Calculated properties

amorphous In-Ga-Zn oxide (In:Ga:Zn = 3:2:1), In atom (with a share of the trapped electrons; neighbours O at 2.15, 2.21 and 2.22 Å; nearest metal Ga at 2.69 Å; 3.52 Å from the defect) at interstitial H (charge -1; as a hydroxyl; nearest metals Ga at 2.6 Å, Ga at 2.6 Å, In at 2.6 Å, Ga at 2.6 Å and In at 2.7 Å) / LAK on r²SCAN geometries (remark: such values missed their lab check, which had only other elements; a learned potential made the glass; it may ionize in a larger cell; metals trap two of the electrons, and in HSE06 such forms are almost never as stable as charge +1) / ¹¹⁵In NMR quadrupolar coupling parameter C_Q: -217 MHz / EFG asymmetry parameter η: 0.58
pristine m-ZrO2(-111), ordered monolayer of the phosphonic acid C7H9O3P (R-PO(OH)2 → RPO3H* + H*, R = benzyl, H* on a surface anion), 2.25 molecules per nm², 1 per cell / BEEF-vdW on rev-vdW-DF2 geometries (remark: not checked against measurements; protons moved, so the layer isn't quite the equation's product) / monolayer formation energy per molecule from the uncoated substrate and the vapor (negative values favorable): -3.09 eV
a-SiO2 with 4.1 surface OH sites per nm², band of the Si-O stretch of O bonded to Hf and Si (mixed with the Si-O stretch of OH bonded to Si; antisymmetric Hf-O stretch of O bonded to Hf and Si; the lower in wavenumber of 2 such; one mode per cell) at the reacting site after the step O-H* + O-HfBr3* → (O)2HfBr2* + HBr (earlier: HfBr4 binds at O-H and loses Br as HBr), 1.5 nm² cell / rev-vdW-DF2 (remark: one small patch, and a learned potential made the glass; the product may have lower forms) / average bond length for the stretching mode: 1.628 angstrom
Al3InP4 in P-43m, Zr atom occupying an Al lattice site (ZrAl), an ordered alloy / DD-RSH-CAM / Zr–P nearest-neighbour bond length for charge +1: 2.50 angstrom / Δr(Zr) from the lattice site, q = +1: 0.02 angstrom / Zr–P nearest-neighbour bond length for charge 0: 2.53 angstrom / Δr(Zr) from the lattice site, q = 0: 0.01 angstrom
aqueous cleavage of the B-N bond of B(NH2)2-NHB(NH2)2 (a cluster model of boron nitride) by water, assisted by H3PO4, 3 further explicit waters, etchant at 1 mol/L, a second alternative to the lowest path found, associative path / PBE0-D3(BJ)/SMD//B3LYP-D4 (remark: this method missed its lab check) / Gibbs free energy barrier at 25 °C (largest rise from the reactants or any preceding minimum): 63.6 kJ/mol
formation of Al(CH3)2* and Cl* from Al(CH3)2Cl* on the Al/Rh-terminated RhAl(110) slab with F preadsorbed at an areal density of 11.9 nm⁻², 1.01 nm² cell / harmonic transition-state theory on r²SCAN+rVV10//rev-vdW-DF2 (remark: the same calculation in rev-vdW-DF2 missed its lab check on clean surfaces' barriers; the layer has a lower arrangement that the search missed; the surface itself rearranges; may include a further rebuilding of the surface; any barrier to entering the layer is left out; may be too fast, as any rise to the separated fragments isn't counted) / log₁₀ of the reaction probability per gas-surface collision at 300 °C, without blocking by the layer: 0.0
SiH4* scission to SiH3* + H* over Ni-terminated δ-phase Ni2Si (100) (lattice axes b < a < c) carrying 5.7 preadsorbed CO per nm², 1.05 nm² cell / r²SCAN+rVV10//rev-vdW-DF2 (remark: the same calculation in rev-vdW-DF2 missed its lab check on clean surfaces' barriers; the layer rearranges into a higher form than its reference, and a lower one may exist; no saddle was found on the path) / proposed-path E_max relative to infinitely separated product adsorbates: 0.09 eV / apparent activation energy along the proposed path, relative to the reactant in the gas phase: -1.51 eV / highest energy along the proposed pathway minus the clean-surface value, both relative to the gas phase: 0.35 eV
Si(CH3)3(N(CH3)2) + SiH3CH3 product channel of the gas-phase Si(CH3)4 + SiH3N(CH3)2 reaction / PBE0-D3(BJ)//ωB97X-D3(BJ) (remark: not checked against measurements) / 298 K reaction enthalpy: -6.5 kJ/mol
third transition state in the aqueous cleavage of the Si-H bond of SiH2(NH2)-H (a cluster model of hydrogen-rich nitride or polysilazane) by HF, 3 further explicit waters, etchant at 1 mol/L, associative path; at this point: Si-H breaks and 3 H transfers / B3LYP-D4/C-PCM / d(Si–H) for the bond to the leaving group: 1.652 angstrom / magnitude of the unstable-mode frequency: 320 cm^-1
4H-silicon carbide, vacancy-As pair (VSi–AsSi), on the quasi-cubic site of Si and the quasi-cubic site of Si, net spin 2 μB at charge -1 and 1 μB at charge -2 / r2SCAN meta-GGA (remark: the spin is unsure; such values missed their lab check) / Franck–Condon relaxation energy in charge state -1 after a vertical transition from charge state -2: 0.29 eV / Huang–Rhys factor in charge state -1, starting from the geometry of charge state -2: 4.0 / effective harmonic phonon energy of the q = -1 potential energy curve in the -1/-2 configuration coordinate diagram: 63 meV / Franck–Condon relaxation energy in charge state -2 after a vertical transition from charge state -1: 0.28 eV / Huang–Rhys factor in charge state -2, starting from the geometry of charge state -1: 3.6 / effective harmonic phonon energy of the q = -2 potential energy curve in the -1/-2 configuration coordinate diagram: 65 meV
CuAu-I ordered GaInAs2 in P-4m2, Sb atom occupying a Ga lattice site (SbGa), an ordered alloy, in its lowest form at each charge / HSE06 hybrid DFT (remark: not checked against measurements) / relaxation volume in charge state +2 with the Fermi level at the valence band maximum: 18.2 Å³ / relaxation volume in charge state +2 with the Fermi level at the conduction band minimum: 51.5 Å³ / gradient of formation energy against tensile biaxial strain, (001) plane, charge +2, p-type limit (EF at VBM): -141 meV/% / strain derivative of the defect formation energy, dE_f/dε, for uniaxial tensile stress along [100] (tetragonal cell axes), q = +2, EF at the VBM: -69 meV/%
diamond cubic Si in Fd-3m, Te on Si's site next to interstitial O, net spin 1 μB at charge +1 and 0 μB at charge 0 / HISS (remark: depends on the cell's size; this method missed its lab check) / (0/+1) CTL above the VBM: 1.33 eV / (0/+1) CTL below the CBM: 0.09 eV
monoclinic hafnium oxide in P2_1/c, Sc-S pair (ScHf–SO), charge 0, spin 1/2, on the O site with 3 Hf at a mean 2.08 Å, about C1 symmetry, nucleus: S with 2 O at 2.35 to 2.62 Å, 1 Sc at 2.41 Å and 3 Hf at 2.44 to 2.85 Å, part of the defect and with the most spin / HSE06 hybrid DFT (remark: this charge is never the stable one) / ³³S nuclear quadrupole coupling constant: -33.4 MHz / EFG asymmetry parameter η: 0.20 / Voronoi spin population of the atom: 0.542 electrons / Ns↑ − Ns↓ in the atom's PAW sphere: 0.015 electrons / p contribution to the site's PAW-sphere spin magnetisation: 0.356 electrons / d contribution to the site's PAW-sphere spin magnetisation: 0.005 electrons
clean Ru(0001), ordered monolayer of the thiol C6HF5S (R-SH → RS* + ½ H2, R = pentafluorophenyl) / optB88-vdW on rev-vdW-DF2 geometries (remark: this kind of calculation missed its lab check; at one density or more, a ring has leant over, and binds through its carbons) / surface density that minimises the energy per adsorbed molecule (2.65, 3.17 and 3.97 compared): 2.65 molecules/nm²
reaction Si2Cl6* → 2 SiCl3* on Si-terminated tetragonal MoSi2(112) precovered with 19.4 Mo per nm², 1.24 nm² cell / optB88-vdW//rev-vdW-DF2 (remark: the same calculation in rev-vdW-DF2 missed its lab check on clean surfaces' barriers; only an estimate, as no saddle converged; a reactant or product has no intact minimum) / transition-state energy referenced to the vapor-phase reactant: -1.40 eV
silicon diffusion along the Σ=13 (510)[001] symmetric tilt boundary of body-centred cubic Mo / DFT (PBEsol) (remark: the same calculation in r2SCAN missed its lab check) / relative stability of substitutional Si (energy above the lowest-energy Si state there): 0.00 eV / energy of the Si_Mo–v_Mo pair above the most favourable Si configuration there: 0.91 eV / energy of the Si interstitial/interstitialcy relative to the lowest-energy Si configuration there: 0.03 eV